First-principles data

Niobium substituting for aluminum in alpha-aluminum(III) oxide (charge -1, spin 3/2, about C3 symmetry, nucleus: Nb with 6 O at 2.11 to 2.16 Å, part of the defect and with the most spin) was studied in r2SCAN on HSE06 geometries, where its net spin on the atom (in its Voronoi cell) equals 2.182 electrons.
The removal of one surface atom as GaF3(g) on GaN(0001) with a 3:4 F:top-layer Ga ratio, after substitution of 1.9 N nm⁻² by 3 F apiece (1.05 nm² cell) was studied in RPBE//r2SCAN+rVV10 (remark: not checked against measurements; an upper bound; the polar slab has an unscreened field), where its removal energy (at the easiest site found, with any ligands taken from the surface) equals 2.50 eV.
Within r2SCAN+rVV10 on rev-vdW-DF2 geometries, an ordered monolayer of the phosphonic acid C7H9O3P (R-PO(OH)2 → RPO3H* + ½ H2, R = benzyl) on bare Pt(111) (3.75 molecules per nm², 1 per cell) (remark: not checked against measurements; includes a rearrangement of the surface) is found to have a reaction energy per molecule (from the uncoated surface and the gas, negative if favourable) of -1.49 eV.
Within r²SCAN, an O atom (bonded to 4 In; 3.83 Å from the defect) at interstitial H (charge +1; as a hydroxyl; nearest metals In at 2.4 Å, In at 2.7 Å, In at 2.8 Å, In at 2.9 Å and In at 3.7 Å) in In2O3 with an amorphous structure (remark: not checked against measurements; a learned potential made the glass; without the cell's charged background, about 0.2 eV higher per unit of positive charge; with the core hole its sign may differ) is found to have an initial-state O 1s binding-energy shift (relative to its element's mean in the defect-free film) of 0.46 eV and an initial-state O 1s binding-energy shift (relative to the same atom without the defect) of 0.06 eV.